DFT (PBEsol) predicts that NaLaZr$_2$O$_6$ in No. 123 has a formation energy from the elements of -3.22 eV atom⁻¹.

SevenNet-l3i5 (machine-learned potential) predicts that epsilon-Cu$_3$Sn in No. 59 (biaxially strained by -2.4% in the (001) plane) has an E$_{strain}$ of 5.268 meV/atom and a half-trace of the in-plane stress tensor (compression negative) of -2.475 GPa.